A free-standing (111) slab, 1.15 nm thick, of aluminum (Fm-3m, #225) (slab of 5 atomic layers, ordered Cl adlayer (7.3 atoms/nm²) on the top surface, 300 K, transport along [1-21]) was studied in DFT-r2SCAN (remark: not checked against measurements; the adsorbed atoms are so close that they probably repel and overlap), where its width-normalized ballistic conductance at ΔE_F = -0.2 eV equals 13.2 G₀/nm, its width-normalized ballistic conductance at ΔE_F = -0.1 eV equals 12.6 G₀/nm, its width-normalized ballistic conductance at ΔE_F = +0.1 eV equals 14.1 G₀/nm and its width-normalized ballistic conductance at ΔE_F = +0.2 eV equals 14.2 G₀/nm.
an isolated neutral Cr–Y atom pair (CM-frame energies, classical scattering off the repulsive wall of the lowest electronic state found) was studied in scalar-relativistic r2SCAN (remark: not checked against measurements), where its diffusion cross section at 100 eV equals 3.76 Å², its diffusion cross section at 300 eV equals 2.39 Å², its diffusion cross section at 1000 eV equals 1.32 Å² and its diffusion cross section at 3000 eV equals 0.662 Å².
the gas-phase reaction Zn(OEt)2 + H2S → Zn(OEt)(SH) + EtOH was studied in transition-state theory on r2SCAN-D4//PBE0-D3(BJ) (remark: not checked against measurements; the reactants first form a complex; the barrier from the reactants' complex may be much higher), where its decadic logarithm of the rate per molecule (s⁻¹) at T = 200 °C with 100 Pa of the co-reactant equals 5.3, its decadic logarithm of the rate per molecule (s⁻¹) at T = 300 °C with 100 Pa of the co-reactant equals 4.8 and its decadic logarithm of the rate per molecule (s⁻¹) at T = 400 °C with 100 Pa of the co-reactant equals 4.4.
Sc2Os5B4 (Pbam, #55) (crystal structure from r2SCAN, cell edges c, a, b in order of increasing length) was studied in DFT-HSE06 (remark: its Fermi surface is small, so slight doping could change this greatly), where its areal ballistic conductance for transport normal to the (001) plane equals 0.0470 ×10¹⁵ S/m², its areal ballistic conductance for transport normal to the (100) plane equals 0.0296 ×10¹⁵ S/m², its areal ballistic conductance for transport normal to the (010) plane equals 0.0583 ×10¹⁵ S/m², its areal ballistic conductance for transport normal to the (110) plane equals 0.0444 ×10¹⁵ S/m², its areal ballistic conductance for transport normal to the (101) plane equals 0.0454 ×10¹⁵ S/m² and its areal ballistic conductance for transport normal to the (011) plane equals 0.0490 ×10¹⁵ S/m².
Within ωB97M-V/SMD//B3LYP-D4, the aqueous cleavage of the Si-O bond of Si(OH)-O at a corner of the cube Si8O12, whose other corners bear H (a cluster model of SiO2) by F⁻ (plus 3 explicit H2O, etchant conc. 1 M, proceeding associatively) (remark: this method missed its lab check; B3LYP-D4 and ωB97M-V disagree, so the saddle may be misplaced) is found to have an electronic part (gas phase) of the Gibbs activation barrier at 25 °C of 289.7 kJ/mol, a continuum solvation term of the activation Gibbs energy ΔG‡ at 25 °C of -155.7 kJ/mol, a contribution of the zero-point energy change to the free energy of activation at 25 °C of -7.6 kJ/mol, a thermal enthalpy contribution to ΔG‡ at 25 °C of 2.0 kJ/mol and an entropic contribution (−TΔS‡) to the Gibbs free energy of activation at 25 °C of -6.2 kJ/mol.
Within transition-state theory with Eckart tunneling on ωB97M-V//ωB97X-D3(BJ), the gas-phase reaction NH3 + cyclo[OSiH2OSiH2OSiH2] → NH2SiH2OSiH2OSiH2OH (second reactant: a molecular model of a siloxane ring of three Si; surface modeled: silica) (remark: not checked against measurements) is found to have a decadic logarithm of the fraction of reactive collisions in the infinite-pressure limit at 100 °C of -20.2, a decadic logarithm of the fraction of reactive collisions in the infinite-pressure limit at 200 °C of -16.7, a decadic logarithm of the fraction of reactive collisions in the infinite-pressure limit at 300 °C of -14.4 and a decadic logarithm of the fraction of reactive collisions in the infinite-pressure limit at 400 °C of -12.8.
Within r2SCAN+rVV10, AlN with dual cation substitution by Mg (4.17%) and Ta (2.08%) in the layered-hexagonal (h-BN-type) phase, layers held planar (σ = 0, single SQS configuration, Al45Mg2TaN48) is found to have a unit-cell volume per cation site of 19.68 Å3 and a c/a axial ratio of 1.256.
Within DFT-PBEsol, Hf0.5Zr0.5O2:Ba (Pca2₁, 3.12% cation-site substitution, 1.56% of O sites vacant for charge balance) ((111)-oriented film, ε = +3% (biaxial), one Zr16Hf15BaO63 special quasirandom structure, monodomain, x1 along the long cell axis, x3 along P referenced to fluorite) (remark: not checked against measurements) is found to have a stiffness matrix element C11 of 210 GPa, a stiffness matrix element C22 of 321 GPa, a stiffness matrix element C33 of 325 GPa, a stiffness matrix element C23 of 91 GPa, a stiffness matrix element C13 of 47 GPa and a stiffness matrix element C12 of 67 GPa.